zincblende CdSe; DD-r2SCANH; computed band-gap energy 1.6 eV [experimental value: band gap = 1.7 eV (sphalerite, 300 K, direct)]